Computed values

Sn2Si3 (Imm2, #44), same cell size and shape as Ge2Si3 | DFT-LDA | electronic density of states near the Fermi level (within about 0.2 eV): 0.083 states/eV per atom
Pt5Ca (P6/mmm, #191), +2% equibiaxial strain in (11-20) | GGA-PBEsol | ε_⊥ (normal to the (11-20) plane): -1.581 %
AlGaBiInSb4 (Ama2, #40) | PET-OMAD-S (machine-learned potential) | ω_max(Γ) of the simulation cell: 285.9 cm^-1 | energy relative to the I-4 ordering: -0.641 meV atom⁻¹
CdSnCl4 (C2/m) | rev-vdW-DF2 | ΔE_f: -1.2 eV per atom
Ge2P2Te, atomically thin sheet | GGA-PBEsol (remark: doubtful) | electronic density of states near the Fermi level (within about 0.2 eV): 0.362 states/eV per atom
ZnMnSe2 (C2/m, #12) | GGA-PBEsol | maximum site-projected spin moment: 4.001 μ_B
AlGaInP3 (P3m1, #156) | GFN1-xTB (tight binding) (remark: without LO-TO splitting) | highest optical phonon frequency at Γ: 379 cm^-1
Mo3WS8 (P-6m2, #187), -2.4% equibiaxial strain in (0001) | rVV10 | frequency of the lowest Γ-point optical mode (negative values denote imaginary frequencies): 18.98 cm^-1
ZnIn2Ge (Cmcm, #63) | SevenNet-0 (machine-learned potential) (remark: doubtful: it relaxed to a cell whose proportions differ from the given one's by over 8%; without LO-TO splitting) | highest optical phonon frequency at Γ: 212 cm^-1
ZnMnV (Ama2, #40) | GGA-PBEsol | electronic density of states near the Fermi level (within about 0.4 eV): 0.876 states/eV per atom
K4SnP2 (R-3m) | GGA-PBEsol | electronic density of states near the Fermi level (within about 0.2 eV): 0.834 states/eV per atom | Voigt–Reuss–Hill shear modulus: 7.61 GPa | Young's modulus (Voigt–Reuss–Hill average): 19.64 GPa | C11: 31.83 GPa | C12: 12.40 GPa | C13: 9.10 GPa
AlB3N2P2 (R3m, #160), P = 6 GPa | PET-OMat-S (machine-learned potential) | volume: 10 Å^3/atom